At the transition-state theory on rev-vdW-DF2//r2SCAN+rVV10 level, the reaction HfCp(NMe2)3 → C11H22HfN3* + H* (by C-H scission; HfCp(NMe2)3 = (cyclopentadienyl)tris(dimethylamido)hafnium) on clean Co(0001) (0.84 nm² cell, gas at 10 Pa) (remark: this method missed its lab check on sticking probabilities; crowded by its periodic images) shows an Arrhenius activation energy referenced to the adsorbed state at 250 °C of 0.51 eV, a log10 of the forward rate constant from the adsorbed state (s⁻¹) at 250 °C of 12.4, a log10(k_rev/s⁻¹) at 250 °C of 8.5 and a log10 γ (γ = reaction probability per collision) at 250 °C of 0.0.
According to transition-state theory on optB88-vdW//r2SCAN+rVV10, the reaction Mo(CO)6 → Mo(CO)5* + CO at a full inhibitor layer of butylamine (bound by BuNH2 + OH* → C4H10N* + H2O; 3.6 per nm²) on amorphous Al2O3 surface with an OH density of 7.2 nm⁻² (1.11 nm² cell, gas at 10 Pa) (remark: not checked against measurements; an unconfirmed saddle; one patch of a glass that a learned potential made; the slab has a lower form; with estimated vibrations) has an Arrhenius activation energy referenced to the adsorbed state at 250 °C of 1.25 eV, a log10 of the forward rate constant from the adsorbed state (s⁻¹) at 250 °C of -0.8, a log10(k_rev/s⁻¹) at 250 °C of 11.8 and a log10 γ (γ = reaction probability per collision) at 250 °C of -12.0.
At the transition-state theory on optB88-vdW//r2SCAN+rVV10 level, the reaction [C4H10O3P]H* + MoCl5 → [C4H10O3P]MoCl4* + HCl at a full inhibitor layer of butylphosphonic acid (bound by BuPO3H2 → PC4H10O3* + ½ H2; 5.4 per nm²) on clean W(110) (1.48 nm² cell, gas at 10 Pa) (remark: not checked against measurements; each molecule is taken to wait as the bound ion; from a constrained structure, not a true saddle; the adsorbed precursor is ionized, so this holds only at about one per cell; with estimated vibrations) shows an Arrhenius activation energy referenced to the adsorbed state at 400 °C of 2.66 eV and a log10 of the forward rate constant from the adsorbed state (s⁻¹) at 400 °C of -8.5.
According to transition-state theory on rev-vdW-DF2//r2SCAN+rVV10, the reaction [C2H3O2]* + Ru(PhEt)(Et-chd) → [C2H3O2]Ru(PhEt)* + Et-chd (Ru(PhEt)(Et-chd) = (1-ethyl-1,4-cyclohexadiene)(ethylbenzene)ruthenium) at a full inhibitor layer of acetic acid (bound by AcOH + NH2* → C2H3O2* + NH3; 4.3 per nm²) on amorphous Si3N4 with 4.3 NH2 and 4.3 NH per nm² (1.16 nm² cell, gas at 10 Pa) (remark: not checked against measurements; crowded by its periodic images; from a constrained structure, not a true saddle; its edge-sharing tetrahedra may be unusually reactive; one patch of a glass that a learned potential made; the products lie above the transition state; the slab has a lower form; with estimated vibrations) has an Arrhenius activation energy referenced to the adsorbed state at 250 °C of 2.56 eV and a log10 of the forward rate constant from the adsorbed state (s⁻¹) at 250 °C of -9.2.
According to transition-state theory on ωB97M-V//r2SCAN+rVV10, the reaction O-H* + MoOF4 → O-MoOF3* + HF on amorphous SiO2 surface with an OH density of 4.1 nm⁻² (1.45 nm² cell, gas at 10 Pa) (remark: r2SCAN+rVV10 missed its lab check on sticking probabilities; one patch of a glass that a learned potential made; the slab has a lower form) has an Arrhenius activation energy referenced to the adsorbed state at 250 °C of 0.48 eV, a log10 of the forward rate constant from the adsorbed state (s⁻¹) at 250 °C of 7.8, a log10(k_rev/s⁻¹) at 250 °C of 10.4 and a log10 γ (γ = reaction probability per collision) at 250 °C of -0.7.
According to transition-state theory on optB88-vdW//r2SCAN+rVV10, the reaction MoCl5 → MoCl4* + Cl* at a full inhibitor layer of butylphosphonic acid (bound by BuPO3H2 → PC4H10O3* + ½ H2; 5.4 per nm²), less one molecule per cell, on clean Cu(111) (1.48 nm² cell, gas at 10 Pa) (remark: not checked against measurements; each molecule is taken to wait as the bound ion; from a constrained structure, not a true saddle; the adsorbed precursor is ionized, so this holds only at about one per cell; the inhibitors move aside, over an unknown barrier; the reference layer relaxed to a lower form; the top may be a constrained point on the way into the layer; with estimated vibrations) has an Arrhenius activation energy referenced to the adsorbed state at 400 °C of 1.41 eV, a log10 of the forward rate constant from the adsorbed state (s⁻¹) at 400 °C of 2.5 and a log10 of the site-normalized forward reaction rate in s⁻¹ at 400 °C, treating the reaction as irreversible of -2.4.
At the transition-state theory on optB88-vdW//r2SCAN+rVV10 level, the reaction [C4H7O]* + Ru(EtCp)(dmpd) → dmpd* + [C4H7O]Ru(EtCp)* (Ru(EtCp)(dmpd) = (2,4-dimethylpentadienyl)(ethylcyclopentadienyl)ruthenium) at a full inhibitor layer of butanal (bound by butanal → C4H7O* + ½ H2; 5.6 per nm²), less one molecule per cell, on clean (100)-oriented TiN surface (1.78 nm² cell, gas at 10 Pa) (remark: not checked against measurements; a structure isn't fully relaxed; from a constrained structure, not a true saddle; with estimated vibrations) shows an Arrhenius activation energy referenced to the adsorbed state at 250 °C of 4.81 eV, a log10 of the forward rate constant from the adsorbed state (s⁻¹) at 250 °C of -32.8 and a log10 γ (γ = reaction probability per collision) at 250 °C of -43.7.
At the transition-state theory on optB88-vdW//r2SCAN+rVV10 level, the reaction APTES → C9H22NO3Si* + H* (by C-H scission; APTES = (3-aminopropyl)triethoxysilane) on clean Ru(0001) (1.01 nm² cell, gas at 10 Pa) (remark: r2SCAN+rVV10 missed its lab check on sticking probabilities; crowded by its periodic images; with estimated vibrations) shows an Arrhenius activation energy referenced to the adsorbed state at 250 °C of 0.48 eV, a log10 of the forward rate constant from the adsorbed state (s⁻¹) at 250 °C of 8.0, a log10(k_rev/s⁻¹) at 250 °C of 2.8 and a log10 γ (γ = reaction probability per collision) at 250 °C of 0.0.
According to transition-state theory on ωB97M-V//r2SCAN+rVV10, the reaction [C5H13O2Si]* + Ru(tmm)(CO)3 → [C5H13O2Si]Ru(tmm)(CO)2* + CO (Ru(tmm)(CO)3 = tricarbonyl(trimethylenemethane)ruthenium) at a full inhibitor layer of trimethoxy(propyl)silane (bound by Si(nPr)(OMe)3 + H* → SiC5H13O2* + CH4O; 2.5 per nm²) on amorphous HfO2 surface with an OH density of 6.7 nm⁻² (1.19 nm² cell, gas at 10 Pa) (remark: not checked against measurements; one patch of a glass that a learned potential made; with estimated vibrations) has an Arrhenius activation energy referenced to the adsorbed state at 250 °C of 1.65 eV, a log10 of the forward rate constant from the adsorbed state (s⁻¹) at 250 °C of -2.7, a log10(k_rev/s⁻¹) at 250 °C of 10.0 and a log10 γ (γ = reaction probability per collision) at 250 °C of -15.7.